First-principles data

At the DFT (PBEsol) level, the (110) surface of LiF (t$_{film}$ = 21.3 Å) shows a surface energy of 0.8 J/m². Experiment gives LiF (Fm-3m) a surface energy of 0.34 J/m² (experimental).

According to DFT (PBEsol), the (110) surface of zinc-blende TiC [F-43m] (8.3 Å film) has a surface energy of 2.1 J/m². When TiC (Fm-3m) is measured, the mean surface energy is 1.19 J/m² (polycrystal).

According to MACE-MPA-0 (machine-learned potential), the (11$\bar{2}$0) surface of CuTa [#166] (t$_{film}$ = 6.9 Å) has a surface energy of 1.9 J/m².

At the BLYP level, the (11$\bar{2}$0) surface of RuMo [#187] (t$_{film}$ = 5.5 Å) (remark: doubtful: it includes the strain energy of another functional's geometry) shows a surface energy of 2.1 J/m².

According to EAM (force field), the (110) surface of Ag$_2$AuTi [#123] (t$_{film}$ = 9.5 Å) has a surface energy of 0.8 J/m².

According to PET-OMat-S (machine-learned potential), the (010) surface of Ti$_2$SiGe [#12] (t$_{film}$ = 3.6 Å) has a surface energy of 1.5 J/m².

At the rev-vdW-DF2 level, the (100) surface of Cu$_2$Pt [#139] (t$_{film}$ = 5.5 Å) (remark: doubtful: it includes the strain energy of another functional's geometry) shows a surface energy of 1.9 J/m².

At the r2SCAN meta-GGA level, the (100) surface of SnTiSr$_2$O$_6$ [#87] (t$_{film}$ = 8.4 Å) shows a surface energy of 1.3 J/m².

According to MACE-MPA-0 (machine-learned potential), the (11$\bar{2}$0) surface of delta-WN [#187] (t$_{film}$ = 10.0 Å) has a surface energy of 2.3 J/m².

According to revPBE+D3, the (11-20) surface of Zn2PI [P3m1] (4.0 Å film) (remark: doubtful: it includes the strain energy of another functional's geometry) has a surface energy of 0.5 J/m².

At the DFT-LDA level, the (110) surface of IrRu [#123] (t$_{film}$ = 9.5 Å) (remark: doubtful: it includes the strain energy of another functional's geometry) shows a surface energy of 3.7 J/m².

At the DFT (PBEsol) level, the (001) surface of CoRuSi$_2$ [#4] (t$_{film}$ = 13.7 Å) shows a surface energy of 2.1 J/m².

According to DFT (PBE), the (11$\bar{2}$0) surface of HgZnSTe [#160] (t$_{film}$ = 6.5 Å) has a surface energy of 0.2 J/m².

At the DFT (PBEsol) level, the (100) surface of AuCsO [#63] (t$_{film}$ = 11.6 Å) shows a surface energy of 0.2 J/m².

According to DFT (PBEsol), the (11-20) surface of CaTlScN2 [R3m] (5.1 Å film) has a surface energy of 1.4 J/m².

According to DFT (PBEsol), the (010) surface of AlGa$_4$PAs$_4$ [#8] (t$_{film}$ = 6.0 Å) has a surface energy of 0.8 J/m².

According to DFT (PBEsol), the (11$\bar{2}$0) surface of WZrC$_2$ [#187] (t$_{film}$ = 6.1 Å) has a surface energy of 2.7 J/m².

At the WC level, the (001) surface of rock-salt InN [Fm-3m] (11.6 Å film) (remark: doubtful: it includes the strain energy of another functional's geometry) shows a surface energy of 0.9 J/m².

At the DFT (PBE) level, the (001) surface of MgC2 [I4/mmm] (8.4 Å film) (remark: doubtful: it includes the strain energy of another functional's geometry) shows a surface energy of 1.0 J/m².

According to LAK, the (100) surface of In$_2$TeS [#31] (t$_{film}$ = 8.4 Å) (remark: doubtful: it includes the strain energy of another functional's geometry) has a surface energy of 0.0 J/m².

At the r2SCAN meta-GGA level, the (110) surface of Ti$_2$ZrN$_2$O [#107] (t$_{film}$ = 4.4 Å) shows a surface energy of 1.3 J/m².

At the PET-OMat-S (machine-learned potential) level, the (100) surface of Nb3Ga2 [P4/mbm] (6.9 Å film) shows a surface energy of 2.4 J/m².

At the r2SCAN meta-GGA level, the (110) surface of Cu$_2$AgPt [#25] (t$_{film}$ = 4.4 Å) shows a surface energy of 1.4 J/m².

According to DFT (PBE), the (110) surface of Ga$_2$Ni$_3$Sb$_2$ [#12] (t$_{film}$ = 10.9 Å) has a surface energy of 1.0 J/m².

At the rVV10 level, the (001) surface of rutile MgF2 [P42/mnm] (4.6 Å film) (remark: doubtful: it includes the strain energy of another functional's geometry) shows a surface energy of 1.3 J/m².

According to RPBE, the (001) surface of monoclinic Ag$_2$CO$_3$ (t$_{film}$ = 15.0 Å) (remark: doubtful: it includes the strain energy of another functional's geometry) has a surface energy of 0.3 J/m².

According to DFT (PBEsol), the (010) surface of ZnMg$_4$O$_5$ [#71] (t$_{film}$ = 8.4 Å) has a surface energy of 1.0 J/m².

At the SevenNet-0 (machine-learned potential) level, the (100) surface of IrPtO4 [P-421m] (9.1 Å film) shows a surface energy of 0.9 J/m².

At the SevenNet-l3i5 (machine-learned potential) level, the (001) surface of B-Ta2O5 [C2/c] (5.4 Å film) shows a surface energy of 1.4 J/m².

According to DFT (PBEsol), the (100) surface of CuBiSeO [#129] (t$_{film}$ = 9.7 Å) has a surface energy of 0.6 J/m².

According to r2SCAN meta-GGA, the (11-20) surface of Cs2TiPCl [P-6m2] (8.5 Å film) (remark: doubtful: it includes the strain energy of another functional's geometry) has a surface energy of 0.0 J/m².

According to DFT (PBE), the (110) surface of NiSi2 [Fm-3m] (7.7 Å film) has a surface energy of 1.1 J/m².